[transition-state theory on HSE06-D3(BJ)//r2SCAN+rVV10] non-crystalline SiO2 bearing 4.1 surface OH groups per nm², reaction O-H* + SiMe2Cl2 → O-SiMe2Cl* + HCl (first ligand exchange), in-plane supercell area of 1.45 nm² (remark: r2SCAN+rVV10 missed its lab check on barriers; one patch of a glass that a learned potential made): log10 of the barrier-crossing rate in s⁻¹ per vacant site from the gas phase at 200 °C and 1 Torr = -5.7, log10 of the barrier-crossing rate in s⁻¹ per vacant site from the gas phase at 300 °C and 1 Torr = -4.6, log10 of the barrier-crossing rate in s⁻¹ per vacant site from the gas phase at 400 °C and 1 Torr = -3.8, base-10 logarithm of the forward reaction rate constant (s⁻¹) from the adsorbed complex at 100 °C = -7.8, base-10 logarithm of the forward reaction rate constant (s⁻¹) from the adsorbed complex at 200 °C = -3.7, base-10 logarithm of the forward reaction rate constant (s⁻¹) from the adsorbed complex at 300 °C = -1.1
[transition-state theory on r2SCAN+rVV10] hydrogen-passivated Ge(100)-2×1 surface with one hydrogen atom on each dimer atom, etch step Br2(g) → Br (on a further H) + Br (on the site's own Ge and its neighbour Ge), with the surface's Ge-Ge (the named bond) and Ge-H parted, which frees HBr (the first reaction of Br2 near the Ge-Ge dimer bond of (*Ge)2(*GeH)GeBr), simulation cell of 1.28 nm² (remark: this method missed its lab check on barriers; another bond may react more easily): log₁₀ of the barrier-crossing rate (s⁻¹ per free site) from the gas phase at 25 °C and 1 Torr = 2.8, log₁₀ of the barrier-crossing rate (s⁻¹ per free site) from the gas phase at 250 °C and 1 Torr = 2.6, log₁₀ of the barrier-crossing rate (s⁻¹ per free site) from the gas phase at 600 °C and 1 Torr = 2.6, log10 k (k in s⁻¹, reaction from the adsorbed state, 25 °C) = 6.6, log10 k (k in s⁻¹, reaction from the adsorbed state, 250 °C) = 9.1, log10 k (k in s⁻¹, reaction from the adsorbed state, 600 °C) = 10.4